- orthorhombic nickel monosilicide (space group Pnma), free-standing (010) slab, 0.67 nm thick,, 4 atomic layers, with 3.5 O atoms/nm² adsorbed in an ordered layer on the top face, 300 K, current along [100]: PBEsol on rescaled r²SCAN geometries (remark: not checked against measurements) ballistic conductance per width (Fermi level shifted by -0.2 eV) 3.15 G₀/nm, ballistic conductance per width (Fermi level shifted by -0.1 eV) 3.62 G₀/nm, ballistic conductance per width (Fermi level shifted by +0.1 eV) 3.45 G₀/nm, ballistic conductance per width (Fermi level shifted by +0.2 eV) 4.48 G₀/nm
- the reaction SiH2* → SiH* + H* on Ir(111): harmonic transition-state theory on RPBE//rev-vdW-DF2 (remark: no saddle was found on the path) log10 of the backward rate constant in s⁻¹ (300 °C, per site at unit coverages) 6.1
- a-InZnO (In:Zn = 1:5), Zn atom (bonded to 4 O at 1.92 to 2.06 Å) (the lower in coupling of 2 such), defect-free, quenched sample 1: HSE06 on r²SCAN geometries (remark: such values missed their lab check; a learned potential made the glass) quadrupole coupling C_Q of ⁶⁷Zn -21.0 MHz
- reaction Ru(dmbd)(CO)3* → Ru(dmbd)(CO)2* + CO* on Ru(0001) precovered with 0.6 dmbd per nm², 1.59 nm² cell, dmbd: 2,3-dimethylbutadiene: harmonic transition-state theory on RPBE//rev-vdW-DF2 (remark: a ligand is bound by another atom than usual; may be too fast, as any rise to the separated fragments isn't counted) log10 of the forward rate constant in s⁻¹ (200 °C) 12.0, log10 of the forward rate constant in s⁻¹ (300 °C) 12.1, log10 of the forward rate constant in s⁻¹ (400 °C) 12.1
- an O vacancy with added F near the interface of La-doped HfO2/SiO2 on Si(001), 0.2 Å into the amorphous HfO2 from interface 2, the first interface of SiO2 with HfO2: HISS (remark: one site in one model; shallow levels aren't counted) stable charge across the gap of Si 1 e
- SiMe3Cl adsorbed on hydroxylated bixbyite In2O3(111), with 3.4 bridging OH per nm², coverage 0.56 per nm², intact: rev-vdW-DF2//r²SCAN+rVV10 (remark: not checked against measurements; at best metastable, as a reacted form is lower in r2SCAN+rVV10) adsorption energy (negative if bound) -0.53 eV
- the reaction CH3N(CH2)CH3* → N(CH3)2* + CH2* on Al-terminated Al3Ta(110): harmonic transition-state theory on optB88-vdW//rev-vdW-DF2 (remark: the same calculation in rev-vdW-DF2 missed its lab check on barriers) log10 of the forward rate constant in s⁻¹ (200 °C) -1.3, log10 of the forward rate constant in s⁻¹ (300 °C) 1.4, log10 of the forward rate constant in s⁻¹ (400 °C) 3.3, log10 of the backward rate constant in s⁻¹ (300 °C, per site at unit coverages) -3.6
- B-substituted wurtzite Ga$_{0.75}$Sc$_{0.25}$N (16.7% cation-site substitution), stress-free, one quasi-random Ga28Sc12B8N48 cell: HSE06 (remark: not checked against measurements) electromechanical coupling kt² 6.3 %
- Ti_S in free-standing monolayer 1T-SnS$_2$: r²SCAN+rVV10 (remark: the same atoms are lower as another defect; not checked against measurements) formation energy when neutral (from hcp Ti and α-S) 1.95 eV
- wurtzite gallium(III) nitride, defect pair of a germanium substitutional on gallium and the hydrogen interstitial, net spin 1 μB at charge +1 and 0 μB at charge 0, in a metastable form at charge 0: HSE06 + one-dimensional multiphonon theory (remark: one charge is never the lowest (negative U); the pair isn't bound at some charges; near or past the s-wave limit, so it only shows fast capture; such values missed their lab check badly, and real capture can be far faster) direct multiphonon capture cross-section at 300 K (electron capture at charge +1) 9.2e-13 cm², direct multiphonon capture cross-section at 150 K (electron capture at charge +1) 2.1e-12 cm², direct multiphonon capture cross-section at 450 K (electron capture at charge +1) 5.4e-13 cm², direct multiphonon capture coefficient at 300 K (electron capture at charge +1) 2.4e-05 cm³/s, activation energy of the capture cross-section near 300 K (electron capture at charge +1) -0.03 eV
- triclinic HZO (space group P$\bar{1}$), silicon substitutional on oxygen, an ordered alloy, on the 2i site with 1 Hf + 2 Zr + 1 O neighbours at a mean 2.20 Å: HSE06 (remark: the host's gap may be too narrow) transition level above valence band (+4/+2) 3.37 eV, transition level below conduction band (+4/+2) 2.08 eV, transition level above valence band (+2/0) 4.33 eV, transition level below conduction band (+2/0) 1.12 eV, transition level above valence band (0/-2) 4.68 eV, transition level below conduction band (0/-2) 0.76 eV
- single In atom on free-standing ML 1H-WSe$_2$ with one empty Se column: r²SCAN+rVV10 (remark: this method missed its lab check; the saddle is unconfirmed) energy relative to the free atom (at the transition state for passing through) 0.97 eV, energy relative to bulk In (at the transition state for passing through) 3.61 eV, energy relative to an adatom on the pristine sheet (at the transition state for passing through) 1.79 eV
- AlN(0001) with 3/4 ML NH$_2$ and 1/4 ML NH$_3$ on the top-layer Al atoms, reaction N-H* + Hf(OiPr)4 → N-Hf(OiPr)3* + iPrOH (Hf(OiPr)4 = tetraisopropoxohafnium), 1.00 nm² cell, gas at 10 Pa: transition-state theory on ωB97M-V//r²SCAN+rVV10 (remark: r2SCAN+rVV10 missed its lab check on sticking probabilities; a lower path may exist; crowded by its periodic images; the polar slab has an unscreened field) log10 of the net rate per site in s⁻¹, ignoring competing reactions (150 °C) 0.8, log10 of the net rate per site in s⁻¹, ignoring competing reactions (250 °C) 0.3, log10 of the net rate per site in s⁻¹, ignoring competing reactions (350 °C) -0.6, log10 of the net rate per site in s⁻¹, ignoring competing reactions (450 °C) -1.3
- a-InGaZnO (In:Ga:Zn = 2:1:2) with one O atom replaced by N, mean over sites, Fermi level at the conduction band minimum, against ½N2 and ½O2: HSE06 (remark: a learned potential made the glass; not checked against measurements, and a related check on crystals missed; a single hole may be bound too weakly) formation energy (charge 0) 4.73 eV
- fully oxygen-covered TiN(111), with the O adatoms extending the N sublattice and a third of them carrying H, surface O atom (bonded to 3 Ti, and to Hf of the adsorbate; level with the adsorbate-free surface's top heavy atom; one of 3 alike) beside the adsorbed product of the step O-H* + HfCl4 → O-HfCl3* + HCl, coverage 1.08 per nm²: r²SCAN ΔSCF on r²SCAN+rVV10 geometries (remark: its lab check passed, but had no case like this; an idealized termination; the product may have lower forms) core-level O 1s binding energy (from the Fermi level, calibrated to one measured line) 530.70 eV
- bcc Mo Σ5 (310)[001] symmetrical tilt grain boundary with Ag impurity, one solute atom per 0.78 nm²: r2SCAN (remark: this method missed its lab check) segregation energy from a substitutional site in bulk Mo (negative if bound) (most stable site) -0.73 eV
- amorphous InGaZnO$_4$, Zn atom (bonded to 5 O at 1.91 to 2.34 Å), defect-free, quenched sample 6: r²SCAN with semicore states (remark: such values missed their lab check; a learned potential made the glass) quadrupole coupling C_Q of ⁶⁷Zn 30.3 MHz
- cubic metallic rhodium (space group Fm$\bar{3}$m), B step edge (close-packed, triangular microfacet) on the (111) face, unreconstructed, one layer high, from the vicinal (331) surface with terraces 5.4 Å wide, for the Rh atom with 9 neighbours within 3.20 Å: PBEsol outward displacement from the bulk site (normal to the vicinal surface) -0.05 Å, mean change in its bond lengths from the bulk -1.3 %, centre of its occupied d states (relative to the Fermi level) -2.69 eV
- hydroxylated alpha-phase Al$_2$O$_3$ (0001) with 15.3 × 10¹⁴ bridging OH groups per cm², F atom (bonded to Sn; accepting 2 H bonds from O; one of 2 alike) of intact adsorbed SnF4, coverage 0.73 per nm²: PBEsol ΔSCF on r²SCAN+rVV10 geometries (remark: its lab check passed, but had no case like this; at best metastable, as a reacted form is lower; a bond of the surface opens) core-level F 1s binding energy (from the vacuum level of the adsorbate-free surface, calibrated to one measured line) 688.42 eV
- chlorine transfer from adsorbed SiH$_2$Cl to the Si-terminated (10$\bar{1}$1) surface of hexagonal MoSi$_2$ to form adsorbed SiH$_2$: harmonic transition-state theory on r²SCAN+rVV10//rev-vdW-DF2 (remark: the same calculation in rev-vdW-DF2 missed its lab check on barriers; the path may rise further; only an estimate, as no saddle converged) log10 of the backward rate constant in s⁻¹ (300 °C, per site at unit coverages) 6.0
- a-TiO$_2$ (4.1 OH/nm²), bis(ethylcyclopentadienyl)ruthenium adsorbed on a full inhibitor layer of 3-hexyne (bound by hexyne + H* → C6H11*; 2.7 per nm²), 1.46 nm² cell, gas at 10 Pa: transition-state theory on HSE06-D3(BJ)//r²SCAN+rVV10 (remark: not checked against measurements; one patch of a glass that a learned potential made; with estimated vibrations) log10 of the equilibrium fractional coverage by the intact molecule, ignoring reactions (250 °C) -8.4
- the gas-phase dissociative electron attachment e⁻ + SiI(NMe2)3 → SiI(NMe2)2⁻ + NMe2: B2GP-PLYP-D3(BJ)//ωB97X-D3(BJ) (remark: not checked against measurements) thermochemical threshold energy at 0 K 2.18 eV
- Ge_Si in TaSi$_2$(10$\bar{1}$2) (Si termination, depth 4.2 Å): rev-vdW-DF2 height of Ge above the clean surface's top atoms -4.14 Å, displacement of Ge from the lattice site 0.03 Å, distance from Ge to the nearest Si 2.60 Å, distance from Ge to the nearest Ta 2.61 Å, Bader charge of Ge -0.47 e, largest displacement of a host atom 0.04 Å
- the reaction Ru(tmm)* → Ru* + tmm* on Al-terminated RuAl(100), tmm: trimethylenemethane: RPBE//rev-vdW-DF2 activation barrier from the adsorbed reactant 1.68 eV
- CH$_3$N(CH$_2$)CCHN(CH$_2$)CH$_2$* -> CH$_3$N(CH)CCHN(CH$_2$)CH$_2$* + H* on δ-Ni$_2$Si(100) with Ni termination, in the b < a < c setting: r²SCAN+rVV10//rev-vdW-DF2 (remark: the same calculation in rev-vdW-DF2 missed its lab check) activation barrier from the adsorbed reactant 0.51 eV
- cubic tungsten (space group Im$\bar{3}$m), Li_W at the unstable stacking fault along the 1/2[1$\bar{1}$1] slip path on (110): r2SCAN Bader charge of Li (on the site nearest the fault plane) 0.82 e, distance from Li to its nearest atom (on the site nearest the fault plane) 2.703 Å, Bader charge of Li (far from the fault) 0.83 e, distance from Li to its nearest atom (far from the fault) 2.75 Å, relaxation volume (far from the fault) -2.9 Å³
- clean (001) surface of C54-TiSi$_2$, MoO2Cl2 adsorbed on a full inhibitor layer of 3-hexyne (bound by hexyne → C6H9* + H*; 2.6 per nm²), less one molecule per cell,, 1.57 nm² cell: r²SCAN+rVV10 (remark: the slab has a lower form) shortest distance from the molecule's Cl to the surface's Ti 2.38 Å, shortest distance from the molecule's Mo to the surface's Si 2.46 Å, shortest distance from the molecule's O to the surface's Si 1.70 Å, height of the precursor's Mo above the undisturbed layer's top heavy atom -1.5 Å, net Bader charge of the adsorbed molecule -2.03 e
- gas-phase reaction SiHCl3 + HF → SiHFCl2 + HCl: transition-state theory on r²SCAN-D4//PBE0-D3(BJ) (remark: not checked against measurements; the barrier from the reactants' complex may be much higher) log10 of the rate per molecule in s⁻¹ under 100 Pa of the co-reactant (200 °C) -7.2, log10 of the rate per molecule in s⁻¹ under 100 Pa of the co-reactant (300 °C) -5.4, log10 of the rate per molecule in s⁻¹ under 100 Pa of the co-reactant (400 °C) -4.1
- amorphous In-Ga-Zn oxide (In:Ga:Zn = 1:4:1), In atom (neighbours O at 2.03, 2.08, 2.11, 2.13 and 2.16 Å; nearest metal Ga at 2.85 Å; 4.74 Å from the defect) at an O vacancy holding one H (charge 0; as H on metal; the missing O was bonded to 1 In, 1 Ga and 1 Zn; nearest metals Ga at 1.7 Å, In at 1.8 Å, Zn at 2.1 Å, Ga at 3.5 Å and Zn at 3.6 Å): LAK on r²SCAN geometries (remark: not checked against measurements; a learned potential made the glass; it may ionize in a larger cell; the isotropic part lacks core polarization; this form is never the stable one in HSE06) isotropic ¹¹⁵In hyperfine coupling 80.5 MHz, principal ¹¹⁵In hyperfine value (smallest in size) 77.6 MHz, principal ¹¹⁵In hyperfine value (middle in size) 78.1 MHz, principal ¹¹⁵In hyperfine value (largest in size) 85.8 MHz
- a-Y$_2$O$_3$, reaction Y-O + HF → Y-F + H-O of one molecule with one Y-O bond, at one 3.91 Å bond picked for a low transition state, with the attacked Y bonded to 5 O, and the leaving O to 3 Y at angles of 81°, 89° and 136° to the bond: PBE0-D3(BJ) on r²SCAN+rVV10 geometries (remark: a learned potential made the glass) calculated gap of the cell at Γ (before the molecule comes) 5.98 eV
- gas-phase dissociative electron attachment e⁻ + MoCp(CO)2 → Mo(CO)2 + Cp⁻: B2GP-PLYP-D3(BJ)//ωB97X-D3(BJ) (remark: not checked against measurements; a ground state's spin is unsure) thermochemical threshold energy at 0 K 2.78 eV
- aqueous [Ru(SO4)2(H2O)4]⁻, octahedral, doublet, ligand bound by 2 sulfuryl O; ligand, in any protonation state: sulfate: B3LYP-D4/C-PCM with no outer waters highest harmonic wavenumber 3758 cm-1